First-principles data

Crystal & Symmetry & Case & Functional & WF [eV] \\
\hline
HfZrC & C2/m & (31-1) surface & r2SCAN & 3.6 \\
trigonal GaCu2Sc3(0001) surface & P-3m1, no. 164 & - & r2SCAN+rVV10 & 3.2 \\
rhombohedral Rh2Ac3(11-26) surface & R-3c, no. 167 & - & r2SCAN & 2.7 \\
orthorhombic RuScY2(0 0 1) surface & Pnma, no. 62 & - & r2SCAN & 2.9 \\
hexagonal Ni3MgSi2(0001) surface & P63/mmc, no. 194 & non-spin-polarized & r2SCAN & 3.2 \\
1T-niobium ditelluride(0001) surface & - & - & r2SCAN+rVV10 & 4.8 \\
Co2MnSn & Fm-3m & (311) surface & r2SCAN & 4.2 \\
orthorhombic Zn4Sr3Ge4(0 1 3) surface & Immm, no. 71 & - & r2SCAN & 3.0 \\
hexagonal CuLi2As(0001) surface & P63/mmc, no. 194 & - & r2SCAN+rVV10 & 1.8 \\
tetragonal MgTb2Ge2(3 0 1) surface & P4/mbm, no. 127 & - & PBEsol & 3.7 \\
orthorhombic Nb5Ge4(1 1 1) surface & Pnma, no. 62 & - & r2SCAN & 4.4 \\
Ta5Ge3 & I4/mcm & (101) surface & r2SCAN+rVV10 & 3.9 \\
rhombohedral Mo3N2(01-12) surface & R-3m, no. 166 & - & r2SCAN & 4.3 \\
Zr2Mn3Ir & R-3m & (11-23) surface & r2SCAN & 3.9 \\
tetragonal AgBa2Te4(1 1 0) surface & P-4m2, no. 115 & - & r2SCAN & 4.5 \\
orthorhombic Sc2La2O5(0 3 1) surface & Imma, no. 74 & - & r2SCAN+rVV10 & 3.0 \\
orthorhombic Sn2Pd3Sb(0 1 0) surface & Cmcm, no. 63 & - & RPBE & 4.2 \\
Gd2Sb & I4/mmm & (001) surface & r2SCAN+rVV10 & 2.6 \\
monoclinic Cr2Nb2C3(1 0 1) surface & C2/m, no. 12 & non-spin-polarized & PBEsol & 3.9 \\
Re2Fe3Al4 & C2/m & (010) surface & r2SCAN & 4.5 \\
tetragonal Rh2CaGe2(0 0 1) surface & I4/mmm, no. 139 & - & LDA & 2.6 \\
rhombohedral Al3Cu4(10-10) surface & R-3, no. 148 & - & r2SCAN & 4.7 \\
monoclinic Zr6ZnN3(3 0 -1) surface & P21/m, no. 11 & - & r2SCAN & 3.9 \\
orthorhombic Tl6Sr5Na(0 0 1) surface & Immm, no. 71 & - & r2SCAN & 3.0 \\
tetragonal Zr3As(2 1 0) surface & P42/n, no. 86 & - & r2SCAN+rVV10 & 3.3 \\
triclinic Hf7N8(1 -2 0) surface & P-1, no. 2 & - & r2SCAN & 2.2 \\
half-Heusler NiTiSb(1 0 0) surface & - & - & r2SCAN+rVV10 & 4.1 \\
monoclinic Ga2RuSc(1 2 0) surface & P21/m, no. 11 & - & r2SCAN & 4.3 \\
tetragonal Ni3Ta2(1 1 0) surface & P4/nmm, no. 129 & non-spin-polarized & r2SCAN & 4.8 \\
TiAl3-type InPd3(1 0 0) surface & - & - & r2SCAN & 4.7 \\
orthorhombic AlCa2Ge2(0 1 0) surface & Ibam, no. 72 & - & r2SCAN & 3.3 \\
ThIr2Si2 & P4/nmm & (111) surface & r2SCAN & 4.2 \\